When a surface Ru atom (bonded to 9 Ru, and to S of the adsorbate; level with the adsorbate-free surface's top heavy atom) beside reacted H2S (split into S (on Ru) and 2 × H (on Ru)) on bare Ru(0001) (coverage 0.99 per nm²) is calculated with r²SCAN ΔSCF on r²SCAN+rVV10 geometries (remark: other products may be lower), the EB(Ru 3d5/2) (EF = 0, calibrated to one experimental line) is 279.76 eV, the ΔEB(Ru 3d5/2) relative to the substrate line is -0.23 eV, the initial-state contribution to the Ru 3d5/2 core-level shift relative to the substrate peak is -0.19 eV and the Ru 3d5/2 XPS shift due to final-state effects, measured from the substrate's own peak is -0.04 eV.